r²SCAN gives MgCuAuGa (#216) a CIELAB lightness L* of 84, a CIE 1976 a* coordinate of -1, a colour coordinate b* of -6 and a C* of 6.